First-principles data

formula; space group; case; functional; remark; result
rocksalt yttrium(III) nitride; -; Pt_{Y} defect, on 1 of 16 sublattice sites; r²SCAN+rVV10; -; "net spin moment of the cell 1 μB; largest spin moment on one atom 0.566 μB"
TaFeMn2O6; R3, rhombohedral; Mn_{Fe}^{0} defect, 40-atom simulation cell; LAK; -; "net spin moment of the cell 21 μB; largest spin moment on one atom 4.477 μB"
Li2KF3; I4/mmm, tetragonal; V_{F}^{0} defect (4-fold site), 54-atom simulation cell; PBEsol; -; "net spin moment of the cell 1 μB; largest spin moment on one atom 0.019 μB"
SnMnY2O6; R3, rhombohedral; Pb_{Y} defect (site 2 of 2), on 1 of 8 sublattice sites; r²SCAN+rVV10; -; "net spin moment of the cell 19 μB; largest spin moment on one atom 4.269 μB"
MgSe (magnesium selenide); R3m, rhombohedral; I_{Se} defect (site 3 of 3), on 1 of 12 sublattice sites; PBEsol+D3; doubtful: the moment doesn't fit the electron count, so bands are partly filled on this k-mesh; "net spin moment of the cell 0.778 μB; largest spin moment on one atom 0.019 μB"
Mn3VTe8; -; neutral antisite vanadium on the Te sublattice (next to 3 Mn) in a sheet, 36-atom simulation cell; PBEsol; doubtful: the moment doesn't fit the electron count, so bands are partly filled on this k-mesh; "net spin moment of the cell 24.81 μB; largest spin moment on one atom 2.771 μB"
SnHfO4; Pmn21, orthorhombic; N_{O} defect (next to 2 Hf and 1 Sn), dopant: N, 12.5%; mBJ; -; "net spin moment of the cell 1 μB; largest spin moment on one atom 0.597 μB"
LaSbO4; C2/c; F substituting for O (4-fold site), 1 in 16; WC; -; "net spin moment of the cell 0.927 μB; largest spin moment on one atom 0.288 μB"
Cs4TlCl5; I4; neutral Tl interstitial, 40-atom cell; r2SCAN; -; "net spin moment of the cell 1 μB; largest spin moment on one atom 0.187 μB"
ordered Ga0.25Al0.75As0.5P0.5; Pm, monoclinic; V_{Ga}^{0} defect, 32-atom simulation cell; PBEsol; doubtful: the moment doesn't fit the electron count, so bands are partly filled on this k-mesh; "net spin moment of the cell 1.887 μB; largest spin moment on one atom 0.163 μB"
Ca5SrSe6; C2/m, monoclinic; As_{Se} defect (site 1 of 2), on 1 of 18 sublattice sites; PBEsol; doubtful: the moment doesn't fit the electron count, so bands are partly filled on this k-mesh; "net spin moment of the cell 0.667 μB; largest spin moment on one atom 0.293 μB"
CsAlTe2; C2; As substituting for Te (4-fold site), 1 in 16; r2SCAN; -; "net spin moment of the cell 1.002 μB; largest spin moment on one atom 0.342 μB"
Ca2Ta2O7; C2/m; Mo substituting for Ta, 1 in 6; PBEsol; -; net spin moment of the cell 1 μB
Bi2SrO4; C2/m, monoclinic; Rh_{Bi} defect (site 2 of 2), on 1 of 8 sublattice sites; LDA; -; "net spin moment of the cell 2 μB; largest spin moment on one atom 1.155 μB"
KAgF4 (potassium tetrafluoroargentate); I4/mcm, tetragonal; Ag_{i}^{0} defect, 24-atom simulation cell; r2SCAN; -; "net spin moment of the cell 1 μB; largest spin moment on one atom 0.147 μB"
HgNaSe; C2/m, monoclinic; Na_{Hg}^{0} defect, 24-atom simulation cell; LDA; -; "net spin moment of the cell 1 μB; largest spin moment on one atom 0.374 μB"